Computed values

r2SCAN+rVV10 gives the band of the antisymmetric C-H stretch of CH3 bonded to C (mixed with the antisymmetric C-H stretch of CH3 bonded to N; 3 modes per cell) at the reacting site before the step (O)2Hf(NEtMe)2* + H2O → (O)2Hf(NEtMe)(OH)* + HNEtMe (earlier: Hf(NEtMe)4 binds at O-H and loses NEtMe as HNEtMe, then the grafted group loses NEtMe as HNEtMe to another O-H) on amorphous SiO2 with 4.1 OH per nm² (1.5 nm² cell) (remark: such values missed their lab check in r2SCAN+rVV10; one small patch, and a learned potential made the glass) a position of the band's lowest-lying mode in the harmonic approximation of 3103 cm⁻¹ and a highest harmonic frequency in the band of 3109 cm⁻¹.

r2SCAN+rVV10 predicts that the band of the twist of CH2 bonded to C and three Ru (mixed with the rock of CH3 bonded to C; 2 modes per cell) at the reacting site after the step ZnEt* → Zn* + Et* (earlier: ZnEt2 dissociates at its bond to Et) on bare (0001)-oriented Ru (supercell cross-section 1.0 nm²) (remark: such values missed their lab check in r2SCAN+rVV10; the product may have lower forms) has a position of the band's lowest-lying mode in the harmonic approximation of 1350 cm⁻¹ and a highest harmonic frequency in the band of 1363 cm⁻¹.

r2SCAN+rVV10 gives the band of the antisymmetric deformation of GeH3 bonded to Si (mixed with the antisymmetric deformation of GeH3 bonded to Sn; 2 modes per cell) at the reacting site after the step Ge2H6(g) → GeH3* + GeH3* (at the two atoms of one dimer (bare Si and bare Sn)) on otherwise H-passivated Si(001)-(2×1) surface (supercell cross-section 2.4 nm²) (remark: the product may have lower forms) a position of the band's lowest-lying mode in the harmonic approximation of 873 cm⁻¹ and a highest harmonic frequency in the band of 878 cm⁻¹.

r2SCAN+rVV10 predicts that the band of the O-H stretch of weakly hydrogen-bonded OH bonded to two Al (the lower in wavenumber of 2 such; 2 modes per cell) at the reacting site after the step Ru(chd)(CO)3 → Ru(chd)(CO)2* + CO (chd = 1,3-cyclohexadiene) on hydroxylated α-Al2O3(0001) (15.3 bridging OH/nm²) (supercell cross-section 1.4 nm²) (remark: such values missed their lab check in r2SCAN+rVV10; the product may have lower forms) has a position of the band's lowest-lying mode in the harmonic approximation of 3744 cm⁻¹ and a highest harmonic frequency in the band of 3761 cm⁻¹.

r2SCAN+rVV10 predicts that the band of the rock of CH3 bonded to Mo and Si (the 2nd highest in wavenumber of 3 such; 2 modes per cell) at the reacting site after the step SiHMe3 → SiMe3* + H* on bare (110)-oriented Mo (supercell cross-section 1.1 nm²) (remark: such values missed their lab check in r2SCAN+rVV10; the product may have lower forms) has a position of the band's lowest-lying mode in the harmonic approximation of 742 cm⁻¹ and a highest harmonic frequency in the band of 767 cm⁻¹.